Computed values

Al₃AsO₆ (P-3, trigonal) | r2SCAN+D4 | V/N: 10 A^3/atom
ThPd₂ (I4/mmm, tetragonal) | DFT-r2SCAN | phonon-limited resistivity along the most conductive direction at 300 K: 7.18 μΩ cm | ratio of the largest to the smallest principal resistivity: 2.37 | Ziman resistivity ρ_e-ph at T = 77 K (r²SCAN): 1.82 μΩ cm | phonon-limited temperature coefficient of resistivity α (r2SCAN, 300 K): 0.34 % per K | Drude mean free time of electrons at 300 K from the r2SCAN functional: 25.0 fs | plasma energy ħω_p (r2SCAN): 4.69 eV
SiB2O5 (C2) | r2SCAN+rVV10 | theoretical minimum direct energy gap: 6.53 eV
Ti₂MoFe (Fm-3m, cubic) | DFT-r2SCAN | V/N: 15 A^3/atom